First-principles data

a-Al2O3 with F coverage of 7.2 nm⁻², surface Al atom (bonded to 4 O and F, and to O of the adsorbate; 1.8 Å below the adsorbate-free surface's top heavy atom) beside intact adsorbed H2O2, adsorption density 0.90 nm⁻²
functional: PBEsol ΔSCF on r2SCAN+rVV10 geometries
remark: its lab check passed, but had no case like this; one small patch, and a learned potential made the glass; the surface is metastable, as it has a lower form; its calibration, in a metal, may not carry over; a bond of the surface opens
Al 2p3/2 core ionization energy (relative to the vacuum level of the surface with no adsorbate, calibrated using one experimental peak): 81.56 eV

bare (10-10) face of AlN, surface Al atom (bonded to 3 N, and to W of the adsorbate; 0.1 Å above the adsorbate-free surface's top heavy atom) beside reacted W(CO)6 (split into C6O5W (on Al and N) and O (on Al)), adsorption density 1.08 nm⁻²
functional: PBEsol ΔSCF on r2SCAN+rVV10 geometries
remark: its lab check passed, but had no case like this; its calibration, in a metal, may not carry over; other products may be lower
Al 2p3/2 core ionization energy (relative to the vacuum level of the surface with no adsorbate, calibrated using one experimental peak): 78.57 eV